SrPbSe2 [R-3m], (11-20) surface, 4.4 Å film by DFT (LDA) -> ionization energy 4.80 eV
Pt3S2Te4, two-dimensional crystal by SCAN -> ionization energy 4.78 eV
Ca2CdSbBi [Cmc21, No. 36], (100)-oriented surface, 9.3 Å thick layer by DFT (r2SCAN) -> ionization energy 4.10 eV
MgCdTe2 [R3m], (11-20) surface, 6.9 Å film by DFT-PBEsol -> ionization energy 5.45 eV
Cs2Cd2SPo2 [C2/m], (010) surface, 11.8 Å film by hybrid DFT (HSE06) -> ionization energy 4.94 eV
Ca4GeS5, slab cut parallel to the (100) plane, thickness t ≈ 9 Å (ordered-cell indices), Zn substitution at the outermost Ca sites by AM05 -> ionization energy 5.14 eV
PtCaH4 [Immm, No. 71], (100)-oriented surface, 11.6 Å thick layer by DFT (LDA) -> ionization energy 5.41 eV
V2TiBaO8 [P-3m1, No. 164], (10-10)-oriented surface, 4.8 Å thick layer by r²SCAN+D3(BJ) -> ionization energy 4.19 eV